DFT results

transition-state theory on optB88-vdW//r2SCAN+rVV10 gives trihydrido(trimethylamine)aluminium adsorbed on bare TiN(100) (1.16 nm² cell) (remark: not checked against measurements; its electronic state is in doubt) an E_a(molecular desorption, 250 °C) in the Arrhenius rate law of 1.81 eV, a log10(k_des/s⁻¹) for molecular desorption at 150 °C of -3.8, a log10(k_des/s⁻¹) for molecular desorption at 250 °C of 0.3, a log10(k_des/s⁻¹) for molecular desorption at 350 °C of 3.1 and a log10(k_des/s⁻¹) for molecular desorption at 450 °C of 5.1.
optB88-vdW//r2SCAN+rVV10 predicts that MoO2Br2 adsorbed on a full inhibitor layer of butanethiol (bound by BuSH → C4H9S* + ½ H2; 5.9 per nm²) on bare Mo(110) (1.54 nm² cell) (remark: not checked against measurements; it binds more strongly between the inhibitors; the adsorbed precursor is ionized, so this holds only at about one per cell) has an energy of molecular adsorption, with negative values meaning bound of -0.82 eV.
transition-state theory on optB88-vdW//r2SCAN+rVV10 predicts that the reaction [C2H2O2]H* + RuO4 → [C2H2O2]ORuO2(OH)* at a full inhibitor layer of acetic acid (bound by AcOH → C2H3O2* + ½ H2; 7.6 per nm²) on bare Ru(0001) (1.57 nm² cell, gas at 10 Pa) (remark: not checked against measurements; each molecule is taken to wait as the bound ion; from a constrained structure, not a true saddle; with estimated vibrations) has a log10(k_rev/s⁻¹) at 250 °C of 1.2.
transition-state theory on optB88-vdW//r2SCAN+rVV10 predicts that the reaction O-H* + ZrCp(NMe2)3 → O-Zr(C5H5)(NMe2)2* + HNMe2 (ZrCp(NMe2)3 = (cyclopentadienyl)tris(dimethylamido)zirconium) at a full inhibitor layer of aniline (bound by aniline + OH* → C6H6N* + H2O; 4.2 per nm²) on amorphous HfO2 surface bearing 6.7 OH groups per nm² (lateral cell area 1.19 nm², under 10 Pa of gas) (remark: not checked against measurements; a surface atom is drawn up, over an unknown barrier; from a constrained structure, not a true saddle; one patch of a glass that a learned potential made; with estimated vibrations) has an activation energy of the reaction from the adsorbed state, from the local Arrhenius slope at 250 °C of 1.91 eV, a base-10 logarithm of the unimolecular rate constant from the adsorbed state in s⁻¹ at 250 °C of -8.7, a log10(k_rev/s⁻¹) at 250 °C of 11.4 and a log10 γ (γ = reaction probability per collision) at 250 °C of -19.6.
r2SCAN+rVV10 predicts that the reaction C4H7O* + H2 → butanal + H* at a full inhibitor layer of butanal (bound by butanal → C4H7O* + ½ H2; 6.1 per nm²) on bare Co(0001) (1.47 nm² cell) (remark: the reference surface relaxed to a lower form; the surface rearranged as it relaxed) has a Bader charge of the reacting C atom at the transition state of 0.36 e and a Bader charge of the reacting O atom at the transition state of -1.13 e.
r2SCAN+rVV10 predicts that the reaction aniline → C6H6N* + H* (by C-H scission, on the surface's metal atoms) on bare cubic TaN(100), distorted (1.54 nm² supercell) (remark: a structure isn't fully relaxed; its electronic state is in doubt; the ideal slab's distortion is peculiar to this cell) has a Bader charge of the reacting Ta atom at the transition state of 1.95 e, a Bader charge of the reacting C atom at the transition state of -0.25 e and a Bader charge of the reacting H atom at the transition state of -0.20 e.
transition-state theory on optB88-vdW//r2SCAN+rVV10 gives bis(hexafluoroacetylacetonato)copper adsorbed on a full inhibitor layer of (dimethylamino)trimethylsilane (bound by SiMe3(NMe2) + H* → SiC3H9* + C2H7N; 2.8 per nm²), less one molecule per cell, on amorphous SiO2 with 4.1 OH per nm² (1.45 nm² cell) (remark: not checked against measurements; one patch of a glass that a learned potential made; the slab has a lower form; with estimated vibrations) an E_a(molecular desorption, 250 °C) in the Arrhenius rate law of 1.19 eV, a log10(k_des/s⁻¹) for molecular desorption at 150 °C of 4.3, a log10(k_des/s⁻¹) for molecular desorption at 250 °C of 7.1 and a log10(k_des/s⁻¹) for molecular desorption at 350 °C of 8.9.
transition-state theory on r2SCAN+rVV10 (no better than guessing on published processes) predicts that the initial uptake of bis(N,N'-diisopropylacetamidinato)manganese with no inhibitor on clean TiN(100) vs. amorphous Si3N4 (4.3 NH2/nm², 4.3 NH/nm²) (10 Pa precursor partial pressure) (remark: this method missed its lab check on sticking probabilities; first steps on ideal surfaces, not a film's selectivity; one patch of a glass that a learned potential made; the slab has a lower form; this approach missed its lab check on selectivity; uptake on Si3N4 may be too high; uptake on TiN(100) may be too high) has a base-10 logarithm of the TiN(100)-to-Si3N4 uptake rate ratio at 150 °C of 1.3 and a base-10 logarithm of the TiN(100)-to-Si3N4 uptake rate ratio at 250 °C of 1.3.